DFT (LDA) run on zinc blende BN, neutral Fᵢ center, 54-atom cell, B-rich (remark: doubtful: it includes the strain energy of another functional's geometry) finished: formation energy = 8.89 eV